Computed values

In4Se3S (P-6m2) was studied in PBE+D3(BJ), where its hole mass (harmonic mean over directions) equals 0.126 m_e. CdZnTe2 (R3m) was studied in revTPSS, where its hole mass (harmonic mean over directions) equals 0.194 m_e. Within PBE+D3(BJ), Bi4O4Cl3Br (Amm2) (ε_biax = +3% in the (001) plane, all other strains zero) (remark: doubtful) is found to have a hole mass (harmonic mean over directions) of 2.067 m_e. Sc4In2AlN7 (R3m) was studied in DFT-PBE, where its hole mass (harmonic mean over directions) equals 0.536 m_e. Within DFT (LDA), Ge3Si3N8 (R3) (remark: doubtful) is found to have a hole mass (harmonic mean over directions) of 1.402 m_e. MgZn4S5 (R3m) was studied in DFT-PBE, where its hole mass (harmonic mean over directions) equals 0.473 m_e. An ultrathin sheet of Hf3Zr2S10 (+1.5% uniaxial strain along the shortest lattice vector) was studied in DFT (r2SCAN), where its hole mass (harmonic mean over directions) equals 0.278 m_e, its energy relative to the unstrained cell equals 2.088 meV/atom and its uniaxial stress, positive in tension equals 1.202 N/m. Within DFT-PBE, YSc2InN4 (P2/m) ([001] axis strained uniaxially by +1%) is found to have a hole mass (harmonic mean over directions) of 0.409 m_e, an energy relative to the unstrained cell of 1.087 meV/atom and a uniaxial stress, positive in tension of 2.860 GPa. Within DFT-PBEsol, Ba2SnGeF12 (C2/m) is found to have a hole mass (harmonic mean over directions) of 3.206 m_e. Within mBJ, Ag2MgHgAs2S6 (P1) (-1.5% uniaxial strain along [100]) is found to have a hole mass (harmonic mean over directions) of 1.290 m_e. Within DFT-PBEsol, wurtzite-derived ZnSiN2 (remark: doubtful) is found to have a hole mass (harmonic mean over directions) of 1.198 m_e. Within DFT-PBEsol, Cs2AgYCl6 (Fm-3m) ([001] axis strained uniaxially by +3%) is found to have a hole mass (harmonic mean over directions) of 0.807 m_e, an energy relative to the unstrained cell of 2.062 meV/atom and a uniaxial stress, positive in tension of 0.767 GPa. InGa3B4O12 (R32) was studied in DFT-PBE (remark: doubtful), where its hole mass (harmonic mean over directions) equals 3.528 m_e. Within DFT-PBEsol, Cs4TiSnCl12 (P4/mmm) (remark: doubtful) is found to have a hole mass (harmonic mean over directions) of 2.345 m_e. Within rSCAN, W2Mo2S3Se5 (P3m1) is found to have a hole mass (harmonic mean over directions) of 0.969 m_e. BaNCTeCl (P21/m) (ε_biax = +1.2% in the (100) plane) was studied in mBJ (remark: doubtful), where its hole mass (harmonic mean over directions) equals 2.117 m_e. Sr2Ca2As2O (Cmm2) (ε_biax = -1% in the (100) plane) was studied in rev-vdW-DF2, where its hole mass (harmonic mean over directions) equals 0.476 m_e. Zn3InGaO6 (R3m) was studied in r2SCAN+D3(BJ), where its hole mass (harmonic mean over directions) equals 1.089 m_e. Within DFT-PBEsol, HfZrO4 (Cmmm) (ε_biax = +1% in the (001) plane) is found to have a hole mass (harmonic mean over directions) of 2.117 m_e. BaSrZr2O6 (P4/mmm) was studied in DFT (LDA) (remark: doubtful), where its hole mass (harmonic mean over directions) equals 1.185 m_e. hexagonal BN ([11-20] axis strained uniaxially by +0.8%) was studied in DFT-PBEsol (remark: doubtful), where its hole mass (harmonic mean over directions) equals 0.939 m_e. Au2BiGaO4 (P-3m1) was studied in DFT (LDA), where its hole mass (harmonic mean over directions) equals 0.425 m_e. Within r2SCAN+D4, AgCu3O2 (R-3m) is found to have a hole mass (harmonic mean over directions) of 0.544 m_e. MgZnO2 (Pmn21) (ε_biax = -1% in the (001) plane) was studied in DFT-PBE, where its hole mass (harmonic mean over directions) equals 0.847 m_e, its energy relative to the unstrained cell equals 1.542 meV/atom and its mean in-plane stress, positive in tension equals -1.933 GPa. MgSc2GeO6 (P21/c) (under 5 GPa) was studied in DFT (r2SCAN), where its hole mass (harmonic mean over directions) equals 1.266 m_e. Within DFT-PBE, Li2TaNbO6 (R-3) (-0.75% uniaxial strain along [1-100]) (remark: doubtful) is found to have a hole mass (harmonic mean over directions) of 1.828 m_e. InGa2N3 (I-4m2) ([001] axis strained uniaxially by -1%) was studied in DFT (LDA), where its hole mass (harmonic mean over directions) equals 0.230 m_e. Within vdW-DF-cx, Mg3Zn2S5 (I4/mmm) (under 20 GPa) is found to have a hole mass (harmonic mean over directions) of 0.443 m_e. LaLuSc2O6 (R32) (on the lattice of LaLuIn2O6) was studied in DFT-PBEsol, where its hole mass (harmonic mean over directions) equals 0.813 m_e. MgZnSi2O6 (R3) was studied in DFT-PBE, where its hole mass (harmonic mean over directions) equals 2.463 m_e. Within DFT (LDA), LiICl2 (R-3m) is found to have a hole mass (harmonic mean over directions) of 1.174 m_e. Ba2TiPbO6 (Amm2) (-4.5% uniaxial strain along [100]) was studied in DFT-PBEsol (remark: doubtful), where its hole mass (harmonic mean over directions) equals 1.241 m_e.